{"compound": "Cd2Pb2S3Te", "space_group": "Cm", "method": "LDA", "remark": "doubtful: it relaxed to a cell whose proportions differ from the given one's by over 8%", "formation energy [eV/atom]": -0.5}